Calculations on zirconium at the hafnium position in monoclinic hafnia (charge -1, spin 1/2, about C1 symmetry, nucleus: Hf with 7 O at 2.05 to 2.25 Å, 5.77 Å from the atom with the most spin) with HSE06 yield a ∫(ρ↑ − ρ↓) dV over the atom's Voronoi cell of 0.005 electrons and a d-projected spin magnetization within the atom's PAW sphere of 0.004 electrons.
Calculations on a pair made of interstitial hydrogen and chlorine at the carbon position in 4H-silicon carbide (P6_3mc) (4H polytype, charge +1, spin 1/2, on the quasi-cubic site of C, about C1 symmetry, nucleus: Si with 3 C at 1.83 Å, 1 Cl at 2.51 Å and 2 Si at 2.61 to 2.62 Å, with the most spin) with HSE06 yield a ∫(ρ↑ − ρ↓) dV over the atom's Voronoi cell of 0.347 electrons, a local s-channel spin population (PAW-sphere projection) of 0.017 electrons, an integrated p spin density inside the atomic PAW sphere of 0.148 electrons and a d-projected spin magnetization within the atom's PAW sphere of 0.012 electrons.
Calculations on phosphorus at the silicon position in beta-silicon nitride (P6_3/m) (charge -2, spin 1/2, about C1 symmetry, nucleus: Si with 4 N at 1.72 to 1.75 Å, 2.89 Å from the atom with the most spin, mean of 2 alike) with HSE06 (remark: this charge is never the stable one) yield a ∫(ρ↑ − ρ↓) dV over the atom's Voronoi cell of 0.012 electrons, a local s-channel spin population (PAW-sphere projection) of 0.003 electrons, an integrated p spin density inside the atomic PAW sphere of 0.004 electrons and a d-projected spin magnetization within the atom's PAW sphere of 0.002 electrons.
Calculations on a vacancy of P in zinc-blende GaP (F-43m) (charge 0, spin 1/2, about Cs symmetry, nucleus: Ga with 3 P at 2.35 to 2.41 Å, with the most spin, mean of 2 alike) with DD-PBE0 on HSE06 geometries (remark: this charge is never the stable one) yield a ∫(ρ↑ − ρ↓) dV over the atom's Voronoi cell of 0.158 electrons.
Calculations on substitutional iron in diamond cubic silicon (charge +1, spin 3/2, about Cs symmetry, nucleus: Si with 4 Si at 2.35 to 2.38 Å, 3.92 Å from the atom with the most spin) with HSE06 (remark: not fully relaxed; may be spin-contaminated; not a gapped ground state in this method; sensitive to the k-mesh) yield a ∫(ρ↑ − ρ↓) dV over the atom's Voronoi cell of 0.006 electrons, a local s-channel spin population (PAW-sphere projection) of 0.002 electrons, an integrated p spin density inside the atomic PAW sphere of 0.005 electrons and a d-projected spin magnetization within the atom's PAW sphere of -0.001 electrons.
Calculations on a pair made of a vacant oxygen site and fluorine at the oxygen position in HZO (Pc) (polar orthorhombic phase, Hf and Zr in alternate (001) planes, charge 0, spin 1/2, on the O site with 2 Hf and 1 Zr at a mean 2.11 Å and the O site with 2 Hf and 2 Zr at a mean 2.19 Å, about C1 symmetry, nucleus: Zr with 7 O at 2.03 to 2.30 Å, 3.56 Å from the atom with the most spin) with DD-PBE0 on HSE06 geometries yield a ∫(ρ↑ − ρ↓) dV over the atom's Voronoi cell of 0.006 electrons.
With r²SCAN on HSE06 geometries, we obtain for a native silicon interstitial in zinc-blende SiGe (an ordered alloy, charge +1, spin 1/2, about C1 symmetry, nucleus: Si with 4 Ge at 2.38 to 2.40 Å, 3.47 Å from the atom with the most spin) (remark: this charge is never the stable one; sensitive to the k-mesh) a ∫(ρ↑ − ρ↓) dV over the atom's Voronoi cell of 0.016 electrons.
With PBEsol on HSE06 geometries, we obtain for a pair made of interstitial fluorine and silicon at the gallium position in IGZO (P2/m) (Ga and Zn ordered in rows, charge +1, spin 1/2, about C1 symmetry, nucleus: Si with 4 O at 1.64 to 1.68 Å, part of the defect, 4.23 Å from the atom with the most spin) (remark: a lower, rearranged state exists) a ∫(ρ↑ − ρ↓) dV over the atom's Voronoi cell of 0.000 electrons.
Calculations on magnesium at the silicon position in alpha-quartz silicon dioxide (charge -1, spin 1/2, about C1 symmetry, nucleus: Si with 4 O at 1.60 to 1.62 Å, 3.5 Å from the atom with the most spin) with DD-PBE0 on HSE06 geometries (remark: HSE06, which gave the structure, may spread the hole too far) yield a ∫(ρ↑ − ρ↓) dV over the atom's Voronoi cell of 0.000 electrons.